Calculated properties

At the r2SCAN+rVV10 level, rock-salt MgO with 2 Ge for Mg and 2 Mg vacancies per 16 formula units (most stable configuration found, fully relaxed, P4mm symmetry, pseudocubic a ≤ b ≤ c) (remark: this method missed its lab check; functionals disagree on whether it's polar; the cell is polar, so this may be a frozen ferroelectric's response) shows a soft-mode frequency along a of 54 cm-1, a soft-mode frequency along b of 350 cm-1, a soft-mode frequency along c of 350 cm-1, a soft-mode share of the ionic permittivity along a of 0.93, a soft-mode share of the ionic permittivity along b of 0.21 and a soft-mode share of the ionic permittivity along c of 0.21.
At the DFT-PBEsol level, anatase TiO2 with 1 In for Ti and 1 Cl for O in 16 formula units (lowest arrangement found, stress-free, space group Pm, the ideal anatase cell's axes a ≤ b) (remark: the same calculation in r2SCAN+rVV10 missed its lab check; the cell is polar, so this may be a frozen ferroelectric's response) shows a soft-mode frequency along a of 249 cm-1, a soft-mode frequency along b of 47 cm-1, a soft-mode frequency along c of 302 cm-1, a soft-mode share of the ionic permittivity along a of 0.24, a soft-mode share of the ionic permittivity along b of 0.26 and a soft-mode share of the ionic permittivity along c of 0.28.